Compound & Space group & Theory & Result & experiment \\
\hline
MoN & Pnma & r2SCAN meta-GGA & density 9.08 g/cm³; cohesive energy 5.72 eV/atom; states at Fermi level 0.36 per eV per atom & MoN (hexagonal): density 9.18 g/cm³ (theoretical (full) density) \\
PtCeBa2O6 & Fm-3m & r2SCAN+U & density 7.80 g/cm³; energy above competing phases -53 meV/atom & - \\
NaMg6AlGe3O14HF & P-1 & r2SCAN meta-GGA & density 3.69 g/cm³; energy above competing phases 26 meV/atom; cohesive energy 5.14 eV/atom & - \\
CaCN2 & R-3m & r2SCAN meta-GGA & density 2.30 g/cm³; cohesive energy 5.84 eV/atom & density 2.29 g/cm³ (hexagonal, 298 K) \\
Nb8SnO21 & P2/c & r2SCAN meta-GGA & density 5.37 g/cm³; energy above competing phases 0 meV/atom; cohesive energy 6.61 eV/atom & - \\
Zr4RbO2N3 & R3m & r2SCAN meta-GGA & density 6.56 g/cm³; energy above competing phases 78 meV/atom; cohesive energy 6.57 eV/atom; states at Fermi level 0.22 per eV per atom & - \\
C49 titanium disilicide & - & DFT (PBEsol) & density 4.14 g/cm³; states at Fermi level 0.26 per eV per atom & density 3.85 g/cm³ (C49, X-ray) \\
Al2Mg6O9 & P-31m & r2SCAN meta-GGA & density 3.64 g/cm³; energy above competing phases 75 meV/atom; cohesive energy 5.54 eV/atom & - \\
Cr3Fe2O12 & R-3 & r2SCAN+U & density 2.98 g/cm³; energy above competing phases -25 meV/atom & - \\
Al2InSbAs2 & Cmc2_1 & r2SCAN+rVV10 & density 4.64 g/cm³; energy above competing phases 58 meV/atom; cohesive energy 3.59 eV/atom & - \\
Zn7Mg13Sb4O28F4 & I-42m & r2SCAN meta-GGA & density 4.74 g/cm³; energy above competing phases 46 meV/atom; cohesive energy 4.61 eV/atom & - \\
Nb3Ta2Te4 & C2/m & r2SCAN meta-GGA & density 8.89 g/cm³; energy above competing phases 78 meV/atom; cohesive energy 5.28 eV/atom; states at Fermi level 0.23 per eV per atom & - \\
Ti3CH2 & R3m & r2SCAN meta-GGA & density 4.34 g/cm³; energy above competing phases 59 meV/atom; cohesive energy 5.03 eV/atom; states at Fermi level 0.44 per eV per atom & - \\
ilmenite-type magnesium metagermanate & - & r2SCAN+rVV10 & density 5.00 g/cm³; energy above competing phases 0 meV/atom; cohesive energy 5.29 eV/atom & density 4.97 g/cm³ (ilmenite) \\
FrCa8Ga9Ta2Si6TeO42 & C2 & r2SCANh & density 4.77 g/cm³; energy above competing phases 21 meV/atom & - \\
titanium dioxide & C2/m & r2SCAN meta-GGA & density 3.32 g/cm³; energy above competing phases 65 meV/atom; cohesive energy 6.72 eV/atom & TiO2 (phase not stated): cohesive energy 1913 kJ/mol, or 6.609 eV per atom (atomisation enthalpy at 298 K); TiO2 (rutile, P42/mnm): density 4.25 g/cm³ (from X-ray cell) \\
Fe16ZrHf3Sc4 & P-43m & r2SCAN meta-GGA & density 8.09 g/cm³; energy above competing phases 0 meV/atom; cohesive energy 5.03 eV/atom; states at Fermi level 0.35 per eV per atom & - \\
GaFe3B4 & Pmmm & r2SCAN meta-GGA & density 6.78 g/cm³; energy above competing phases 123 meV/atom; cohesive energy 5.26 eV/atom; states at Fermi level 0.28 per eV per atom & - \\
GaFe3La2Ba4O12F2 & Pmma & r2SCAN+U & density 6.33 g/cm³; energy above competing phases 17 meV/atom & - \\
Ti8Cu6LaO24 & Pm-3 & r2SCAN meta-GGA & density 5.30 g/cm³; energy above competing phases 24 meV/atom; cohesive energy 5.93 eV/atom; states at Fermi level 0.28 per eV per atom & - \\
IrHf2LuGeAs & Pmmn & r2SCAN meta-GGA & density 12.25 g/cm³; energy above competing phases 85 meV/atom; cohesive energy 6.24 eV/atom; states at Fermi level 0.38 per eV per atom & - \\
FeNiP & P-62m & r2SCAN meta-GGA & density 7.35 g/cm³; cohesive energy 4.62 eV/atom; states at Fermi level 0.492 per eV per atom & - \\
HfTe & P4/nmm & r2SCAN+D3 & density 10.33 g/cm³; energy above competing phases 11 meV/atom; states at Fermi level 0.55 per eV per atom & - \\
Fe4Pt4Ge & I4/mmm & r2SCAN meta-GGA & density 14.29 g/cm³; cohesive energy 5.26 eV/atom; states at Fermi level 0.515 per eV per atom & - \\